{"compound": "trigonal Hf6BGe2", "space_group": "P31m, No. 157", "system": "point defect Va_Hf^{0} (14-fold site), 27-atom cell", "method": "HSE12s", "D(E) averaged from about 0.4 eV below to about 0.4 eV above EF [states/eV per atom]": 0.545}